Computed values

* Ni₂FeO₂(BO₃) (Pbam, No. 55), (201) surface plane: r2SCAN+U surface energy 1.16 J/m2